formula  system  method  remark  result
gaseous SOCl⁻  triplet, anion of: chlorooxosulfur  ωB97X-D3(BJ)  a ground state's spin is unsure  S Hirshfeld charge 0.11 e; O Hirshfeld charge -0.31 e; Cl Hirshfeld charge -0.80 e; Hirshfeld ρ_s(S) 1.30; Hirshfeld ρ_s(O) 0.66; Hirshfeld ρ_s(Cl) 0.04
gaseous SI2⁻  doublet, anion of: sulfur diiodide  ωB97X-D3(BJ)  -  S Hirshfeld charge -0.30 e; minimum Hirshfeld atomic charge q(I) -0.50 e; highest Hirshfeld charge on any I atom -0.20 e; Hirshfeld ρ_s(S) 0.46; minimum I atomic spin population (Hirshfeld) 0.07; highest I Hirshfeld spin population 0.46
gaseous SF4Br  name: bromotetrafluorosulfur  ωB97X-D3(BJ)  a species has a lower, rearranged form; the neutral has a lower form  S Hirshfeld charge 0.47 e; Hirshfeld charge per F atom -0.12 e; Br Hirshfeld charge 0.03 e; Hirshfeld ρ_s(S) 0.48; spin population (Hirshfeld) of each fluorine atom 0.13; Hirshfeld ρ_s(Br) -0.01
gaseous SO3⁺  doublet, cation of: sulfur trioxide  ωB97X-D3(BJ)  -  S Hirshfeld charge 0.86 e; minimum Hirshfeld atomic charge q(O) 0.00 e; highest Hirshfeld charge on any O atom 0.14 e; Hirshfeld ρ_s(S) -0.01; minimum O atomic spin population (Hirshfeld) 0.14; highest O Hirshfeld spin population 0.72
gaseous SO2F2⁺  doublet, cation of: sulfuryl fluoride  ωB97X-D3(BJ)  -  S Hirshfeld charge 0.77 e; minimum Hirshfeld atomic charge q(O) -0.01 e; highest Hirshfeld charge on any O atom 0.06 e; Hirshfeld charge per F atom 0.09 e; Hirshfeld ρ_s(S) 0.02; minimum O atomic spin population (Hirshfeld) 0.36
gaseous SF4Cl⁺  singlet, cation of: chlorotetrafluorosulfur  ωB97X-D3(BJ)  -  S Hirshfeld charge 0.68 e; minimum Hirshfeld atomic charge q(F) -0.02 e; highest Hirshfeld charge on any F atom 0.05 e; Cl Hirshfeld charge 0.27 e
gaseous StBu⁺  singlet, rearranged, cation of: tert-butanethiyl radical  ωB97X-D3(BJ)  -  S Hirshfeld charge 0.29 e
gaseous SOI2⁻  doublet, anion of: diiodooxosulfur  ωB97X-D3(BJ)  -  S Hirshfeld charge 0.24 e; O Hirshfeld charge -0.27 e; Hirshfeld charge per I atom -0.49 e; Hirshfeld ρ_s(S) 0.59; Hirshfeld ρ_s(O) 0.37; spin population (Hirshfeld) of each iodine atom 0.02
gaseous SF2Cl⁺  singlet, cation of: chlorodifluorosulfur  ωB97X-D3(BJ)  -  S Hirshfeld charge 0.67 e; Hirshfeld charge per F atom 0.04 e; Cl Hirshfeld charge 0.25 e
gaseous SOF3⁺  singlet, cation of: trifluorooxosulfur  ωB97X-D3(BJ)  -  S Hirshfeld charge 0.81 e; O Hirshfeld charge -0.08 e; Hirshfeld charge per F atom 0.09 e
gaseous S(NH2)2⁺  doublet, cation of: diamidosulfur  ωB97X-D3(BJ)  -  S Hirshfeld charge 0.47 e; Hirshfeld q(NH2) per ligand 0.26 e; Hirshfeld ρ_s(S) 0.56; spin population on each amido ligand from Hirshfeld analysis 0.22
gaseous SO2Cl⁺  singlet, cation of: chlorodioxosulfur  ωB97X-D3(BJ)  -  S Hirshfeld charge 0.76 e; Hirshfeld charge per O atom -0.05 e; Cl Hirshfeld charge 0.35 e